Simulation summary

- ordered MoBr₃.₅Cl₀.₅ (space group Cm, monoclinic): HSE (remark: doubtful: it includes the strain energy of another functional's geometry) excess enthalpy over a mechanical mixture of C2/m MoBr₄ and C2/m MoCl₄ -3.843 meV/atom